{"compound": "CaLaIrCu", "space_group": "No. 38", "method": "r²SCAN", "3d-projected local density of states at the Fermi level per eV per calcium atom": 0.32, "5d-projected local density of states at the Fermi level per eV per lanthanum atom": 0.75, "4f-projected local density of states at the Fermi level per eV per lanthanum atom": 0.061, "5d-projected local density of states at the Fermi level per eV per iridium atom": 0.33, "3d-projected local density of states at the Fermi level per eV per copper atom": 0.062}
{"compound": "Hf2Ga3Al", "space_group": "No. 65", "method": "r²SCAN", "ε_2^inter(0.5 eV)": 43, "ε_2^inter(0.75 eV)": 39, "ε_2^inter(1 eV)": 32, "ε_2^inter(1.25 eV)": 28, "ε_2^inter(1.5 eV)": 28, "ε_2^inter(2 eV)": 23}